Simulation summary

C2H7CeO8S in P-1; HSE06; calculated band gap 4.49 eV